{"compound": "BaCaNi", "space_group": "P21/m", "method": "r2SCAN+rVV10", "interband ε2 (3 eV)": 6.3, "interband ε2 (5 eV)": 2.5}
{"compound": "La2Ni3RuGa4", "space_group": "#115", "method": "DFT (r2SCAN)", "width of hyperbolic range [eV]": 0.00, "mean interband ε2 from 800 to 2500 nm": 43}
{"compound": "Zn2(BO3)(OH)·H2O", "space_group": "#1", "method": "hybrid DFT (HSE06)", "theoretical least direct gap [eV]": 5.55, "theoretical band gap with spin-orbit coupling [eV]": 5.19}
{"compound": "La4Ni3Cu", "space_group": "#25", "method": "DFT (r2SCAN)", "formation energy [eV/atom]": -0.2}
{"compound": "ZnRh3O6", "space_group": "#65", "method": "DFT (r2SCAN)", "states at the Fermi level per eV per atom of its element (Zn 3d)": 0.053, "states at the Fermi level per eV per atom of its element (Rh 4d)": 0.91, "states at the Fermi level per eV per atom of its element (O 2p)": 0.30}
{"compound": "Ca2IrGa", "space_group": "#160", "method": "r2SCAN+rVV10", "states at the Fermi level per eV per atom of its element (Ca 3d)": 0.39, "states at the Fermi level per eV per atom of its element (Ir 5d)": 0.46, "states at the Fermi level per eV per atom of its element (Ga 4s)": 0.076, "states at the Fermi level per eV per atom of its element (Ga 4p)": 0.67}
{"compound": "MnOAt2", "space_group": "#12", "method": "r2SCAN+U+rVV10", "states at the Fermi level [per eV per atom]": 0.15}
{"compound": "KPtSn3", "space_group": "#107", "method": "DFT (r2SCAN)", "nearest neighbours (Pt–Sn) [Å]": 2.62, "nearest neighbours (K–Sn) [Å]": 3.59}
{"compound": "CrPt8", "space_group": "#139", "method": "DFT (r2SCAN)", "volume [Å³/atom]": 15}
{"compound": "BaHgP2O7", "space_group": "#2", "method": "DFT (r2SCAN)", "volume [Å³/atom]": 14}
{"compound": "La2Pd4InSn3", "space_group": "P-4m2", "system": "119Sn Mössbauer spectrum", "method": "DFT (r2SCAN)", "mean isomer shift against CaSnO3 or SnO2 [mm/s]": 1.71}
{"compound": "FrK2I3", "space_group": "#164", "method": "r2SCAN+rVV10", "volume [Å³/atom]": 48}
{"compound": "ScNbSnC", "space_group": "P63mc", "method": "DFT (r2SCAN)", "plasma frequency [eV]": 4.18, "rms Fermi velocity [×10⁵ m/s]": 5.30, "resistivity times mean free path [×10⁻¹⁶ Ω m²]": 15.6, "lowest plasma frequency [eV]": 3.22, "highest plasma frequency [eV]": 4.59, "resistivity times mean free path along best axis [×10⁻¹⁶ Ω m²]": 13.0}
{"compound": "Ca2Pd2Pt", "space_group": "#15", "method": "DFT (r2SCAN)", "states at the Fermi level [per eV per atom]": 0.32}
{"compound": "In2GaSn3", "space_group": "#12", "method": "DFT (r2SCAN)", "permittivity at 633 nm (ε1)": -41, "permittivity at 633 nm (ε2)": 16}
{"compound": "SrRhAl2", "space_group": "#63", "method": "DFT (r2SCAN)", "formation energy [eV/atom]": -0.7}